DFT results

r2SCAN+D3(BJ) run on TiRuPtAl (P4mm), (110) surface, 11.1 Å film finished: workfunction = 4.6 eV
HSE06 run on La3Y2Au3, (001)-oriented film, about 11 Å thick (on the ordered crystal's own axes), with Gd for the outermost Y finished: workfunction = 2.8 eV
r²SCAN run on WMo4S4Se6, As substitutional on S (AsS) (site 4 of 4) in a sheet, 25% As (remark: doubtful) finished: workfunction = 5.8 eV
r²SCAN run on YAlSi2 (P-3m1, No. 164), (10-11) surface plane, 13.5 Å film finished: workfunction = 4.3 eV